First-principles data

| crystal | case | functional | remark | energy of the transition state less that on the clean surface, both relative to the gas [eV] |
|---|---|---|---|---|
| CCHCH2CCCHCHC(ads) → CCH2CHC(ads) + CCHCHC(ads) on O-covered Rh(211), initial O coverage 5.6 atoms nm⁻² | surface cell area 1.07 nm² | rev-vdW-DF2 | this method missed its lab check on clean surfaces' barriers; the barrier may be too high, as the path starts above the reactants' lowest state; the saddle has no imaginary mode on a rigid slab; the surface itself rearranges; the layer rearranges into a higher form than its reference, and a lower one may exist; the search may have missed a lower arrangement of the layer | 1.37 |
| the reaction Ru(C2H5)Cp(CO)2* + H* → RuCp(CO)2* + C2H6* on Ru(10-15) precovered with 11.8 H per nm² | 1.69 nm² cell | optB88-vdW//rev-vdW-DF2 | the same calculation in rev-vdW-DF2 missed its lab check on clean surfaces' barriers; it binds differently on the clean surface; the clean surface's cell may differ in width | 0.85 |
| cleavage of HCOOH* into COOH* and H* on the (111) face of iridium predosed with 2.5 Me-amd per square nanometre | 1.61 nm² cell, Me-amd: N,N'-dimethylacetamidinate | rev-vdW-DF2 | this method missed its lab check on clean surfaces' barriers; it binds differently on the clean surface; the clean surface's cell may differ in width | -0.07 |
| SiH3N(CH3)2* → SiH2N(CH3)2* + H* step on Si-terminated CoSi2(111) at a 1,4-diisopropyl-1,4-diazabutadiene (iPr-dad) precoverage of 0.7 nm⁻² | 1.49 nm² cell, iPr-dad: 1,4-diisopropyl-1,4-diazabutadiene | rev-vdW-DF2 | this method missed its lab check on clean surfaces' barriers; the clean surface was searched harder than the layer; the saddle is mainly another motion than the bond's breaking; the clean surface's cell may differ in width; the clean surface's value is doubtful | 0.17 |
| reaction Mo((CH3)3CN)2(N(CH3)2)2* + O* → Mo(CH3C(CH2)(CH3)N)((CH3)3CN)(N(CH3)2)2* + OH* on Mo(321) precovered with 7.8 O per nm² | surface cell area 1.67 nm² | rev-vdW-DF2 | this method missed its lab check on clean surfaces' barriers; the layer rearranges into a higher form than its reference, and a lower one may exist; the clean surface's cell may differ in width | 1.98 |
| splitting of adsorbed SiH3CH3 into adsorbed SiH2CH3 and one hydrogen adatom on Si-terminated Mo3Si(110) with silicon predeposited at an areal density of 17.7 atoms/nm² | surface cell area 1.35 nm² | r2SCAN+rVV10//rev-vdW-DF2 | the same calculation in rev-vdW-DF2 missed its lab check on clean surfaces' barriers; the search may have missed a lower arrangement of the layer; it binds differently on the clean surface | 1.58 |
| H transfer from adsorbed Si3H8 to the surface, leaving adsorbed SiH3SiH2SiH2, on Si-terminated C54-TiSi2(111) already bearing 1.7 C6H6 per square nanometer | surface cell area 1.82 nm² | RPBE//rev-vdW-DF2 | the saddle is mainly another motion than the bond's breaking; the clean surface's cell may differ in width | -0.14 |
| surface reaction SiH3Cl* → SiH2Cl* + H* on silicon-terminated tetragonal MoSi2(112) precovered with 4.0 N(CH3)2/nm² | surface cell area 1.24 nm² | r2SCAN+rVV10//rev-vdW-DF2 | the same calculation in rev-vdW-DF2 missed its lab check on clean surfaces' barriers; it binds differently on the clean surface | 0.38 |
| decomposition of SiH3CH3* to SiH2CH3* + H* over Co/Si-terminated CoSi(100) in the presence of preadsorbed atomic chlorine (8.5 atoms/nm²) | surface cell area 1.17 nm² | rev-vdW-DF2 | this method missed its lab check on clean surfaces' barriers; the surface itself rearranges; it binds differently on the clean surface | 1.69 |
| elementary step SiH4* → SiH3* + H* on the Cl-precovered (6.3 per nm²) Si-terminated PtSi(011) surface, axes b < a < c | surface cell area 1.58 nm² | r2SCAN+rVV10//rev-vdW-DF2 | the same calculation in rev-vdW-DF2 missed its lab check on clean surfaces' barriers; the surface itself rearranges; it binds differently on the clean surface | 0.13 |